Computed values

formula; case; method; remark; quadrupole coupling C_Q of ⁷¹Ga [MHz]
a-InGaZnO4 (cooling rate 3 K/ps); Ga atom (bonded to 5 O at 1.84 to 2.18 Å), quenched sample no. 3, free of defects; r2SCAN with semicore states; "such values missed their lab check; a learned potential made the glass"; 12.6
non-crystalline Ga2O3; "Ga atom (bonded to 5 O; 3.77 Å from the defect) at an O vacancy holding one H (charge -1; as H on metal; the missing O was bonded to 3 Ga; nearest metals Ga at 1.3 Å, Ga at 1.8 Å, Ga at 2.5 Å, Ga at 3.0 Å and Ga at 3.1 Å)"; HSE06 on r2SCAN geometries; "such values missed their lab check; a learned potential made the glass; metals trap two of the electrons, and in HSE06 such forms are almost never as stable as charge +1"; -15.4